| Compound | Space group | System | Theory | Remark | Result |
|---|---|---|---|---|---|
| TaTi2S6 | C2/m, monoclinic | - | r2SCAN+rVV10 | - | density of states within about 0.2 eV of the Fermi energy 0.387 states/eV per atom |
| ZrMoSi2C4 | P3m1 | - | DFT (PBEsol) | - | density of states within about 0.2 eV of the Fermi energy 0.318 states/eV per atom |
| La2AuCdSi2 | P-6m2 | - | hybrid DFT (HSE06) | - | density of states within about 0.2 eV of the Fermi energy 0.585 states/eV per atom |
| Sc4La2Sb2S | Cm, monoclinic | - | DFT (PBEsol) | - | density of states within about 0.2 eV of the Fermi energy 1.002 states/eV per atom |
| Ga4Zn5Au | R-3m, rhombohedral | - | SOGGA | - | density of states within about 0.2 eV of the Fermi energy 0.300 states/eV per atom |
| RhLaP | I4_1md, tetragonal | - | PBEsol+U+SOC | - | density of states within about 0.2 eV of the Fermi energy 0.561 states/eV per atom |
| FeSi | P6/mmm, hexagonal | - | TM | - | density of states within about 0.2 eV of the Fermi energy 0.612 states/eV per atom; spin polarization around the Fermi energy -54.13 %; maximum atom-resolved spin moment 1.274 μ_B |
| Ti6Ge2Ta | P-62m, hexagonal | - | DFT (LDA) | - | density of states within about 0.2 eV of the Fermi energy 0.907 states/eV per atom |
| Zr3PbO | Cmcm | - | DFT (LDA) | - | density of states within about 0.2 eV of the Fermi energy 0.752 states/eV per atom |
| In5PtHf | P4/mmm, tetragonal | - | DFT (LDA) | - | density of states within about 0.2 eV of the Fermi energy 0.446 states/eV per atom |
| SnGaZn2 | Pmma, orthorhombic | - | WC | doubtful | density of states within about 0.2 eV of the Fermi energy 0.351 states/eV per atom |
| NiRhRu4 | P3m1, trigonal | external pressure of 7.5 GPa | DFT (r2SCAN) | - | density of states within about 0.2 eV of the Fermi energy 0.950 states/eV per atom |
| ordered Ti0.5Zr0.5SeTe | C2/m, monoclinic | cell parameters taken from HfZrSe2Te2 | r2SCAN+D3(BJ) | - | density of states within about 0.2 eV of the Fermi energy 0.203 states/eV per atom |
| SnAu4 | I4/m, tetragonal | - | r2SCAN+SOC | - | density of states within about 0.2 eV of the Fermi energy 0.279 states/eV per atom |
| Rh4ScHf5 | P4/mmm, tetragonal | - | optB88-vdW | - | density of states within about 0.2 eV of the Fermi energy 0.967 states/eV per atom |
| Mo2Ti2C3 | R-3m, rhombohedral | - | r2SCAN+D3(BJ) | - | density of states within about 0.2 eV of the Fermi energy 0.508 states/eV per atom |